First-principles data

Y4AsS3 [I4/mmm]
functional: DFT (r2SCAN)
photon-energy span of the optically clear window above the lowest-lying plasmon mode: 0.14 eV
energy width of the hyperbolic regime: 0.00 eV
CIELAB chroma: 60
L*: 66
a* (redness/greenness): 37
b*: 47

AlCdLi2 [F-43m, No. 216]
functional: DFT (r2SCAN)
photon-energy span of the optically clear window above the lowest-lying plasmon mode: 0.19 eV
energy width of the hyperbolic regime: 0.00 eV
CIELAB chroma: 30
L*: 59
a* (redness/greenness): -6
b*: -30

Mg2La3N4 [R-3m, No. 166]
functional: r²SCAN+rVV10
photon-energy span of the optically clear window above the lowest-lying plasmon mode: 0.85 eV
energy width of the hyperbolic regime: 0.69 eV
CIELAB chroma: 16
L*: 44
a* (redness/greenness): -6
b*: -15

WK12O6 [P-3, No. 147]
functional: DFT (r2SCAN)
photon-energy span of the optically clear window above the lowest-lying plasmon mode: 2.06 eV
energy width of the hyperbolic regime: 0.18 eV
CIELAB chroma: 99
L*: 75
a* (redness/greenness): 20
b*: 97

Hf5Sc2N8 [I4/mmm, No. 139]
functional: DFT (r2SCAN)
photon-energy span of the optically clear window above the lowest-lying plasmon mode: 0.65 eV
energy width of the hyperbolic regime: 0.17 eV
CIELAB chroma: 24
L*: 41
a* (redness/greenness): 5
b*: -23

Ta5Ti3Ca6N14 [R-3m, No. 166]
functional: DFT (r2SCAN)
photon-energy span of the optically clear window above the lowest-lying plasmon mode: 0.00 eV
energy width of the hyperbolic regime: 0.13 eV
CIELAB chroma: 8
L*: 53
a* (redness/greenness): -6
b*: -6

Y2NS [R-3m, No. 166]
functional: DFT (r2SCAN)
photon-energy span of the optically clear window above the lowest-lying plasmon mode: 0.00 eV
energy width of the hyperbolic regime: 0.23 eV
CIELAB chroma: 46
L*: 59
a* (redness/greenness): 22
b*: 40

Mo3O7F2 [Ama2, No. 40]
functional: DFT (r2SCAN)
photon-energy span of the optically clear window above the lowest-lying plasmon mode: 1.07 eV
energy width of the hyperbolic regime: 0.08 eV
CIELAB chroma: 26
L*: 39
a* (redness/greenness): 26
b*: 0.0